Calculated properties

PBEsol on HSE06 geometries predicts that the Sn_Si–C_i complex in diamond cubic silicon (charge -1, spin 1/2, about Cs symmetry, nucleus: Si with 1 C at 1.76 Å and 2 Si at 2.29 Å, with the most spin) (remark: probably depends on the cell's size) has a Voronoi spin population of the atom of 0.207 electrons. HSE06 hybrid DFT predicts that the V_O defect in baddeleyite-type hafnium oxide (charge -1, spin 1/2, on the O site with 4 Hf at a mean 2.20 Å, about C1 symmetry, nucleus: Hf with 6 O at 2.02 to 2.29 Å, 3.27 Å from the atom with the most spin) has a Voronoi spin population of the atom of 0.102 electrons, a local s-channel spin population (PAW-sphere projection) of 0.001 electrons, a site-projected net spin of p character (PAW sphere) of 0.001 electrons and a Nd↑ − Nd↓ in the atom's PAW sphere of 0.073 electrons. PBEsol on HSE06 geometries predicts that the C_O–C_Si complex in quartz (silica) (P3_221) (charge +1, spin 1/2, about C1 symmetry, nucleus: Si with 3 O at 1.60 to 1.62 Å and 1 C at 1.93 Å, 1.93 Å from the atom with the most spin) has a Voronoi spin population of the atom of 0.010 electrons. r2SCAN on HSE06 geometries predicts that the O_N–V_N complex in β-silicon nitride (charge +1, spin 1/2, on the N site with 3 Si at a mean 1.73 Å and the N site with 3 Si at a mean 1.74 Å, about Cs symmetry, nucleus: Si with 3 N at 1.72 to 1.75 Å, 2.71 Å from the atom with the most spin) (remark: this charge is never the stable one) has a Voronoi spin population of the atom of 0.167 electrons. r2SCAN on HSE06 geometries gives the N_O defect in bixbyite indium oxide (Ia-3) (charge 0, spin 1/2, about C1 symmetry, nucleus: O with 4 In at 2.11 to 2.27 Å, 2.88 Å from the atom with the most spin) a Voronoi spin population of the atom of 0.045 electrons. HSE06 hybrid DFT predicts that the F_i defect in zinc-blende Si0.5Ge0.5 (an ordered alloy, charge 0, spin 1/2, about Cs symmetry, nucleus: F with 1 Si at 1.64 Å, part of the defect, 2.2 Å from the atom with the most spin) (remark: this charge is never the stable one) has a Voronoi spin population of the atom of 0.039 electrons, a local s-channel spin population (PAW-sphere projection) of 0.005 electrons and a site-projected net spin of p character (PAW sphere) of 0.007 electrons. HSE06 hybrid DFT gives the Al_Si defect in orthorhombic Si2N2O (disilicon dinitride oxide) (Cmc2_1) (charge +1, spin 1, about C1 symmetry, nucleus: Si with 1 O at 1.60 Å and 3 N at 1.70 to 1.77 Å, 1.77 Å from the atom with the most spin) a Voronoi spin population of the atom of -0.004 electrons, a local s-channel spin population (PAW-sphere projection) of -0.003 electrons, a site-projected net spin of p character (PAW sphere) of -0.009 electrons and a Nd↑ − Nd↓ in the atom's PAW sphere of 0.002 electrons. r2SCAN on HSE06 geometries predicts that the V_Si–H_i complex in 4H-silicon carbide (4H polytype, charge -1, spin 1, on the hexagonal site of Si, about C3v symmetry, nucleus: Si with 4 C at 1.88 to 1.89 Å, 4.65 Å from the atom with the most spin, mean of 3 alike) has a Voronoi spin population of the atom of 0.003 electrons. r2SCAN on HSE06 geometries gives F on O's site next to a vacancy of O in monoclinic ZrO2 (P21/c) (charge 0, spin 1/2, on the O site with 4 Zr at a mean 2.21 Å and the O site with 3 Zr at a mean 2.09 Å, about C1 symmetry, nucleus: Zr with 6 O at 2.04 to 2.31 Å, 3.33 Å from the atom with the most spin) a Voronoi spin population of the atom of 0.054 electrons. HSE06 hybrid DFT gives the C_O defect in tetragonal rutile tin dioxide (charge -1, spin 1/2, about C2v symmetry, nucleus: Sn with 6 O at 1.99 to 2.08 Å, 4.72 Å from the atom with the most spin) a Voronoi spin population of the atom of -0.001 electrons and a local s-channel spin population (PAW-sphere projection) of -0.001 electrons. DD-PBE0 on HSE06 geometries gives a vacancy of Y in cubic Y2O3 (Ia-3) (charge +1, spin 1, on the Y site with 6 O at a mean 2.28 Å, about C1 symmetry, nucleus: Y with 6 O at 2.23 to 2.32 Å, 2.28 Å from the atom with the most spin) (remark: the state is in doubt) a Voronoi spin population of the atom of -0.002 electrons.